{"formula": "rhombohedral TiBaO3", "case": "substitutional Y on the Ti site (Y_Ti), with the pure elements as reservoirs", "xc": "r²SCAN with HSE06 band edges", "remark": "not checked against measurements", "formation energy with Fermi level in mid gap [eV]": 0.80, "most stable charge with Fermi level in mid gap [e]": -1}
{"formula": "InAlP2", "sg": "P-4m2", "case": "Ni on In's site, with the pure elements as reservoirs", "xc": "r²SCAN with HSE06 band edges", "remark": "not checked against measurements", "formation energy with Fermi level in mid gap [eV]": 1.37, "most stable charge with Fermi level in mid gap [e]": -1}
{"formula": "triclinic ordered GeSe0.25S0.75", "sg": "P-1, triclinic", "case": "substitutional Sn on the S site (Sn_S), an ordered alloy, on the 2i site with 3 Ge neighbours at a mean 2.43 Å, with the pure elements as reservoirs", "xc": "r²SCAN+rVV10 with HSE06 band edges", "remark": "not checked against measurements", "formation energy with Fermi level in mid gap [eV]": 2.47, "most stable charge with Fermi level in mid gap [e]": 0.00}
{"formula": "orthorhombic ordered Mg0.5Zn0.5O", "sg": "Pmc2_1, orthorhombic", "case": "substitutional Na on the Zn site (Na_Zn), an ordered alloy, with the pure elements as reservoirs", "xc": "r²SCAN with HSE06 band edges", "remark": "not checked against measurements", "formation energy with Fermi level in mid gap [eV]": 1.60, "most stable charge with Fermi level in mid gap [e]": -1}
{"formula": "antimonselite (Sb2Se3)", "case": "substitutional Gd on the Sb site (Gd_Sb), on the 4c site with 6 Se neighbours at a mean 2.95 Å, with the pure elements as reservoirs", "xc": "hybrid DFT (HSE06)", "remark": "the guest's 4f shell is frozen; not checked against measurements", "formation energy with Fermi level in mid gap [eV]": -4.47, "most stable charge with Fermi level in mid gap [e]": 0.00, "formation energy with Fermi level at valence band top (charge +2) [eV]": -5.14, "formation energy with Fermi level at valence band top (charge 0) [eV]": -4.47, "formation energy with Fermi level at valence band top (charge -2) [eV]": -1.71}
{"formula": "alpha-TeO2", "sg": "P4_12_12, tetragonal", "case": "substitutional Gd on the Te site (Gd_Te), with the pure elements as reservoirs", "xc": "rev-vdW-DF2 with HSE06 band edges", "remark": "not converged with the cell's size; the guest's 4f shell is frozen; not checked against measurements", "formation energy with Fermi level in mid gap [eV]": -6.51, "most stable charge with Fermi level in mid gap [e]": -1}
{"formula": "Al7BN8", "sg": "Cm", "case": "vanadium (V, which isn't a vacancy) on B's site, an ordered alloy, with the pure elements as reservoirs", "xc": "r²SCAN with HSE06 band edges", "remark": "not checked against measurements", "formation energy with Fermi level in mid gap [eV]": -1.02, "most stable charge with Fermi level in mid gap [e]": 0.00}
{"formula": "cubic ordered Ga0.875Al0.125As", "sg": "F-43m, cubic", "case": "substitutional Ir on the Al site (Ir_Al), an ordered alloy, with the pure elements as reservoirs", "xc": "r²SCAN with HSE06 band edges", "remark": "a lower state may be missing; not checked against measurements", "formation energy with Fermi level in mid gap [eV]": 2.79, "most stable charge with Fermi level in mid gap [e]": 0.00}